Calculated properties

- MgPtIn (No. 216): DFT-r2SCAN atomic volume 21.0 Å^3/atom
- FrNpBr₆ (No. 166): r2SCAN+U atomic volume 40.0 Å^3/atom